formula	symmetry	case	theory	remark	result
V2MnPd9	P4/mmm	-	PBEsol	-	volume 14.2 Å³/atom
tetragonal La₅Cd₂Sn	I4/mcm	-2.4% biaxial strain in the (001) plane	HSE12s	-	density of states within about 0.4 eV of the Fermi level 1.133 states/eV per atom; energy relative to the unstrained cell 6.429 meV/atom; mean in-plane stress, positive in tension -1.157 GPa
monoclinic Ag₈Al₃Ga₃	Pm	Pm order with 29% unlike pairs	BLYP	doubtful: it includes the strain energy of another functional's geometry	formation energy 0.06 eV/atom
rhombohedral NiGaSi₂O₆	R3	R3 order with 50% unlike pairs	PBEsol	-	density of states within about 0.4 eV of the Fermi level 0.286 states/eV per atom; spin polarisation near the Fermi level -62.63 %; largest spin moment on one atom 1.462 μB
orthorhombic CsAuZnSe₂	Cmme	-	PBEsol	-	transverse speed of sound in a polycrystal 1.215 km/s; elastic Debye temperature 133.3 K
tetragonal MgNi₂Al	P4/mmm	-	PBEsol	-	volume 12.7 Å³/atom
Cu2CoAl4	P4/mmm	-	MACE-MPA-0 (machine-learned potential)	-	elastic constant C44 69.55 GPa; Poisson's ratio (Hill average) 0.314; longitudinal speed of sound in a polycrystal 6.390 km/s; transverse speed of sound in a polycrystal 3.328 km/s; elastic Debye temperature 461.3 K
alpha-magnesium pyrovanadate	P2₁/c	-	r2SCANh	-	theoretical smallest direct gap 4.543 eV